Computed values

crystal  space group  case  method  ΔH_f [eV/atom]
LiCoSiO4  Imma, no. 74  -  r²SCAN+U  -2.29
Tl2BaSnTe4  Pnma  -  r²SCAN+rVV10  -0.69
In2BiTe  P4/mmm, no. 123  -  DFT (r2SCAN)  -0.20
Be2GaF7  R-3, no. 148  -  DFT (r2SCAN)  -3.25
TaW3  Immm, no. 71  -  DFT (r2SCAN)  -0.09
CuBeSi3  P3m1, no. 156  nonmagnetic calculation  DFT (r2SCAN)  0.02
CaBi2O4  P42/mbc  -  r²SCAN+rVV10  -1.87
boron monosulfide  C2/m, no. 12  -  DFT (r2SCAN)  -0.43